Calculated properties

formula & symmetry & system & method & remark & result \\
\hline
TaPdCu4 & F-43m & neutral Pd-on-Ta antisite, 24-atom cell, from the pure elements & HSE & doubtful: it includes the strain energy of another functional's geometry & energy of formation -0.2 eV \\
Hg2CuTi-type GaCoMn2 & - & In(Mn) (next to 4 Co and 4 Mn), 1 of 16 replaced & PBEsol+DMFT & - & largest paramagnetic-state d-shell local moment at long times 2.705 μ_B; highest instantaneous on-site magnetic moment of the d electrons 3.067 μ_B \\
GaCu3Zr2 & Fmmm & - & r²SCAN & doubtful & density of states within about 0.4 eV of the Fermi energy 0.665 states/eV per atom \\
W2Nb4C5 & C2 & N(C) (site 4 of 5), 1 of 15 replaced & r²SCAN & - & substitutional energy -0.3 eV \\
VOF & P41212 & - & PBEsol+DMFT & - & largest paramagnetic-state d-shell local moment at long times 1.974 μ_B; highest instantaneous on-site magnetic moment of the d electrons 2.151 μ_B \\
Sn2Rb4Te9I & Cm & dopants close together & vdW-DF-cx & - & computed widest DOS gap near the Fermi level EF 0.448 eV; computed gap between the highest occupied and lowest unoccupied levels 0.448 eV \\
CoRu5Ta2 & P4/mmm & - & r²SCAN & - & formation energy per atom -0.2 eV per atom \\
Au2V3 & I4/mmm & - & PET-MAD-S 1.6 (machine-learned potential) & - & bulk modulus B 158 GPa \\
Al7Ga5 & C2/m & V(Ga) (q = 0) (next to 8 Al and 4 Ga), 36-atom supercell & r²SCAN & - & density of states within about 0.4 eV of the Fermi energy 0.385 states/eV per atom \\
Zn3Zr3N & Fd-3m & Ga(Zn) (12-fold site), 1 of 12 replaced & GGA-PBEsol & - & density of states within about 0.4 eV of the Fermi energy 0.639 states/eV per atom \\
CoMoNbTi(100) slab & Imm2 & 9.6 Å thick film & HSE & doubtful: it includes the strain energy of another functional's geometry & surface energy σ 2.6 J m⁻² \\
ZnPt6La2(0001) slab & P-3m1 & 18.2 Å thick film & r²SCAN & doubtful & work function 4.8 eV \\
ordered PbSn2S0.5Se2.5 & P1 & Cl(Se) (site 3 of 5), 1 of 10 replaced & AM05 & - & computed gap between the highest occupied and lowest unoccupied levels 0.000 eV \\
Ge5Si & P31m & Ga(Si), 1 of 6 replaced & r2SCAN+D3(BJ)-ATM & doubtful & substitutional energy 0.0 eV \\
HfCoP & Pnma & neutral Hf-on-Co antisite, 24-atom cell, from the pure elements & SOGGA & doubtful: it includes the strain energy of another functional's geometry & energy of formation 2.8 eV \\
BN & P-6m2 & Au(B) (site 1 of 2), 3.12% Au doping & r2SCAN+rVV10 & - & lattice constant a 2.538 Å; lattice parameter c 6.547 Å; mean dopant–neighbour distance over the 3 closest atoms 1.854 Å; lattice volume change on a per-atom basis 3.153 % \\